DFT results

compound	symmetry	case	method	result
cubic Al<sub>3</sub>Sc (scandium trialuminide)	Pm-3m, no. 221	substitutional Fe on the Sc site at a superlattice intrinsic stacking fault on the (111) plane, fault vector 1/3[-1-12]	r²SCAN	Bader charge on Fe at the site closest to the fault plane -0.50 e; d<sub>NN</sub>(Fe), site closest to fault plane 2.667 Å; Bader charge on Fe in the bulk-like region far from the fault -0.32 e; d<sub>NN</sub>(Fe) far from the fault 2.809 Å; defect relaxation volume away from the fault, in the bulk-like region -9.1 Å3
single Fe atom on a freestanding 1L graphene sheet with no defects	-	at its final position after adsorption	r2SCAN+rVV10	Q<sub>B</sub>(Fe) 0.31 e; Hirshfeld moment on Fe 3.94 μ_B; net magnetic moment (spin) 4 μ_B; nearest-neighbour Fe–C distance 2.36 Å
cubic AlN (aluminium nitride)	F-43m, no. 216	Al-site Fe at the (111) ISF, defect charge of 0	r²SCAN	Bader charge on Fe at the site closest to the fault plane 1.52 e; d<sub>NN</sub>(Fe), site closest to fault plane 1.948 Å; Bader charge on Fe in the bulk-like region far from the fault 1.50 e; d<sub>NN</sub>(Fe) far from the fault 1.955 Å; defect relaxation volume away from the fault, in the bulk-like region 2.3 Å3
hexagonal InN (indium mononitride)	P6<sub>3</sub>mc, no. 186	Fe substituting for In at the I1 intrinsic stacking fault on (0001), defect charge of 0	r²SCAN	Bader charge on Fe at the site closest to the fault plane 1.53 e; d<sub>NN</sub>(Fe), site closest to fault plane 2.002 Å; Bader charge on Fe in the bulk-like region far from the fault 1.54 e; d<sub>NN</sub>(Fe) far from the fault 1.994 Å; defect relaxation volume away from the fault, in the bulk-like region -8.5 Å3
one Fe atom on free-standing monolayer 1H-MoS2 with O in place of one S of the upper face	-	where it lands from above	r2SCAN+rVV10	Q<sub>B</sub>(Fe) 0.86 e; Hirshfeld moment on Fe 2.73 μ_B; net magnetic moment (spin) 2 μ_B; nearest-neighbour Fe–O distance 2.02 Å; nearest-neighbour Fe–S distance 2.16 Å; nearest-neighbour Fe–Mo distance 2.53 Å
cubic GaN (gallium mononitride)	F-43m, no. 216	Ga-site Fe at the (111) ISF, defect charge of 0	r²SCAN	Bader charge on Fe at the site closest to the fault plane 1.54 e; d<sub>NN</sub>(Fe), site closest to fault plane 1.961 Å; Bader charge on Fe in the bulk-like region far from the fault 1.52 e; d<sub>NN</sub>(Fe) far from the fault 1.964 Å; defect relaxation volume away from the fault, in the bulk-like region 0.8 Å3
cubic ZnSe (zinc monoselenide)	F-43m, no. 216	Zn-site Fe at the (111) ISF, defect charge of +1	r²SCAN	Bader charge on Fe at the site closest to the fault plane 1.13 e; d<sub>NN</sub>(Fe), site closest to fault plane 2.42 Å; Bader charge on Fe in the bulk-like region far from the fault 1.12 e; d<sub>NN</sub>(Fe) far from the fault 2.417 Å
hexagonal TaSi<sub>2</sub> (tantalum disilicide)	P6<sub>2</sub>22, no. 180	Fe substituting for Ta at the (0001) stacking fault, fault vector 1/6[2-1-10]	r²SCAN	Bader charge on Fe at the site closest to the fault plane 0.28 e; d<sub>NN</sub>(Fe), site closest to fault plane 2.542 Å; Bader charge on Fe in the bulk-like region far from the fault 0.25 e; d<sub>NN</sub>(Fe) far from the fault 2.53 Å; defect relaxation volume away from the fault, in the bulk-like region -5.5 Å3
cubic RuAl (ruthenium monoaluminide)	Pm-3m, no. 221	Fe diffusing by the vacancy mechanism, Al-site substitutional–vacancy pair, vacancy also on the Al site	r²SCAN	Q<sub>Bader</sub>(Fe), lowest-energy state 0.52 e; magnetic moment of the iron atom in the minimum-energy configuration 2.80 μ_B; relaxation volume in the lowest-energy state -1.7 Å3; closest Fe-Ru contact in the lowest-energy structure 2.53 Å; closest Fe-Al contact in the lowest-energy structure 2.98 Å
one Fe atom on a perfect, vacancy-free 1T-PtS<sub>2</sub> ML sheet (freestanding)	-	at its final position after adsorption	r2SCAN+rVV10	Q<sub>B</sub>(Fe) 0.86 e; nearest-neighbour Fe–S distance 2.24 Å
one Fe atom on free-standing monolayer h-BN with a single N vacancy	-	where it lands from below	r2SCAN+rVV10	Q<sub>B</sub>(Fe) -0.10 e; Hirshfeld moment on Fe 1.42 μ_B; net magnetic moment (spin) 1 μ_B; nearest-neighbour Fe–B distance 1.90 Å